ordered In0.25Ga0.25Al0.5P (P-42m, no. 111) / GFN1-xTB (tight binding) / volume 22.7 Å³ per atom
ZrRh (Pm-3m, no. 221) / r2SCAN / density of states within about 0.2 eV of the Fermi level 0.900 states/eV per atom / mean Fermi velocity 5.792 10⁵ m/s